Simulation summary

| Crystal | Space group | Case | Method | Remark | Result |
|---|---|---|---|---|---|
| pristine Al(111) | - | surface Al atom (bonded to 6 Al, and to C of the adsorbate; 0.7 Å above the adsorbate-free surface's top heavy atom) beside reacted GaMe3 (split into C2H6Ga (on Al) and CH3 (on Al)), coverage 0.91 per nm² | r2SCAN on r2SCAN+rVV10 geometries | other products may be lower | Bader effective charge of aluminum in the ground state 1.01 e; Al Bader charge (core-hole state, incl. hole charge) -0.24 e |
| single O atom inserted into amorphous Ru37Ta37N26 | - | mean over cells, no tunneling | RPBE + harmonic transition-state theory on rescaled r2SCAN geometries and vibrations | not checked against measurements; an unconverged hop may be higher; for H in metallic glasses such barriers are mostly above the measured ones; a learned potential made the glass; may be off by several orders of magnitude | log₁₀ D (D in m²/s) at 25 °C -45.1; log₁₀ D (D in m²/s) at 100 °C -37.4; log₁₀ D (D in m²/s) at 400 °C -23.7 |
| Si–C bond-breaking reaction of SiF3-CH2SiH3 (a cluster modeling SiC or SiCO) with HF2⁻ in water | - | 3 further explicit waters, etchant at 1 mol/L, associative path | ωB97M-V/C-PCM//B3LYP-D4 | this method missed its lab check; the change with temperature is unreliable | log₁₀(k_TST/s⁻¹) per bond (80 °C, [etchant] = 1 M) -5.3 |
| cyclo[CH2CH2CH2CH2CH2]* on Si-terminated CoSi2(111) | - | - | rev-vdW-DF2 | - | ΔE_ZPE,ads 0 eV; Bader net charge Q_ads -0.05 e; work-function difference between the surface with and without the adsorbate, one adsorbate per 1.12 nm² -0.12 eV; highest harmonic wavenumber of the adsorbate 2993 1/cm |
| CH3N(CH2)CH2 adsorbed on Mo(110) | - | - | RPBE//rev-vdW-DF2 | the same calculation in rev-vdW-DF2 missed its lab check | ΔE_f (vs. CH4(g), NH3(g), H2(g)) 3.37 eV |
| InGaZnO4 in the amorphous state | - | O atom (bonded to 2 In and 2 Ga; 2.76 Å from the defect) at an O vacancy (charge 0; the missing O was bonded to 1 In, 1 Ga and 1 Zn; nearest metals Ga at 1.8 Å, In at 2.1 Å, Zn at 2.4 Å, Ga at 2.8 Å and Ga at 3.2 Å) | r²SCAN | such values missed their lab check; a learned potential made the glass; it may ionize in a larger cell | C_Q(¹⁷O) 2.79 MHz; EFG tensor asymmetry 0.54 |
| vacant O site near the interface of SiO2 on the (001) surface of Si0.5Ge0.5 strained to Si | - | 0.9 Å into the Si0.5Ge0.5 from interface 1, total charge +1, reaction: Si-H-Si → Si-Si + H on a nearby anion | r²SCAN | one path at one site in one model; not checked against measurements | activation energy of the forward reaction 1.83 eV; back-reaction barrier, E_b,rev 0.92 eV; reaction energy 0.92 eV |
| gas-phase reaction SnCl2(OH)2 → SnCl(OH)2 + Cl | - | - | a collision-limit estimate on PBE0-D3(BJ) | not checked against measurements | log10(k∞,max/s⁻¹) at 200 °C -22.0; log10(k∞,max/s⁻¹) at 300 °C -15.2; log10(k∞,max/s⁻¹) at 400 °C -10.5 |
| amorphous Al2O3 with 7.2 F atoms/nm² | - | C atom (bonded to 3 H and N; one of 2 alike) of intact adsorbed SiMe3(NMe2), coverage 0.90 per nm² | PBEsol ΔSCF on r2SCAN+rVV10 geometries | its lab check passed, but had no case like this; one small patch, and a learned potential made the glass; the surface is metastable, as it has a lower form; a bond of the surface opens | C 1s core-level binding energy (CLBE, from the surface's pre-adsorption vacuum level, aligned to one measured peak) 292.00 eV |
| unsupported (100) nanosheet comprising 2 cationic layers of orthorhombic Pca21-Hf0.5Zr0.5O2 | - | polar axis c, Hf and Zr in alternate planes, in-plane lattice relaxed, with areas as cut, bare, faces named by its polarization as cut | r2SCAN+rVV10 | not checked against measurements; the film left that phase as it relaxed, and what it became depends on the search | d_1,2 (cation layers numbered from the P+ surface) 2.401 Å |
| iPrOH adsorbed on α-cristobalite SiO2(101) with 4.9 single silanols per nm² | - | coverage 0.61 per nm², intact | r2SCAN+rVV10 | - | length of the shortest O-H···O H-bond, measured from the surface H atom to the acceptor 1.75 Å; largest-magnitude change in C-O bond length on adsorption (signed) 0.017 Å; largest-magnitude change in O-H bond length on adsorption (signed) 0.017 Å |
| α-GaN | - | fluorine–arsenic complex (F_N–As_N), charge +2, atom: As with 4 Ga at 2.23 to 2.28 Å, part of the defect | r2SCAN ΔSCF | such values missed their lab check | As 3d BE shift referenced to the arsenic-on-gallium defect with charge +2 -4.11 eV; initial-state contribution to the As 3d core-level shift relative to substitutional As on the Ga site in charge state +2 -4.17 eV; core-hole screening contribution to the As 3d binding-energy shift with respect to substitutional As_Ga with charge +2 0.06 eV |
| the gas-phase ion-pair formation e⁻ + NMe2 → NMe⁺ (rearranged) + CH3⁻ + e⁻ | - | parent molecule: dimethylaminyl radical | r2SCAN-D4//ωB97X-D3(BJ) | not checked against measurements | thermochemical reaction threshold ΔE(0 K) 10.64 eV |
| the gas-phase dissociation BH2(tBu) → BH2 + tBu | - | - | ωB97M-V//ωB97X-D3(BJ) | not checked against measurements | 0 K bond dissociation energy 4.12 eV |
| AlN (wurtzite), Ca content 8.33% and Zr content 8.33% of cation sites | - | (0001) film at -1% biaxial strain, one quasi-random Al40Ca4Zr4N48 cell, single domain | r²SCAN | the same calculation in r2SCAN+rVV10 missed its lab check | clamped-film piezoelectric coefficient d33,f along the film normal 4.65 pm/V |
| anatase TiO2 | I41/amd | N on O's site, charge +2, spin 1/2, about Cs symmetry, nucleus: N with 1 O at 1.37 Å and 3 Ti at 1.97 to 2.69 Å, part of the defect and with the most spin | HSE | this charge is never the stable one | principal component of A(¹⁴N) with the smallest absolute value -6.38 MHz; ¹⁴N HFC principal value A_ii (second largest in magnitude) -10.7 MHz; A(¹⁴N) principal value (largest in magnitude) 105 MHz; core spin-polarisation contribution to the ¹⁴N Fermi contact term -38.6 MHz |